ωB97M-V/SMD//B3LYP-D4 with 12 explicit outer waters plus a DLPNO-CCSD(T) correction found without them gives the reaction [Hf(OH)2(H2O)6]²⁺ + C2H4O2 ⇌ [Hf(C2H3O2)(OH)(H2O)4]²⁺ + 3 H2O in aqueous solution (ligand, in any protonation state: acetate) (remark: not checked against measurements, and ωB97M-V/SMD's mean absolute error on binding constants is 1.8 log units) a log10 of the equilibrium constant at 25 °C of 5.9.